## O6PoTi2 (C2, monoclinic)
HSE06 results
high-frequency dielectric constant ε∞: 5.50
lowest optical phonon frequency at Γ: 86 1/cm
highest Γ-point phonon frequency including LO–TO splitting: 803 1/cm

## HgLiNbO6Ti (Pc, monoclinic)
HSE06 results
high-frequency dielectric constant ε∞: 5.30
lowest optical phonon frequency at Γ: 50 1/cm
highest Γ-point phonon frequency including LO–TO splitting: 871 1/cm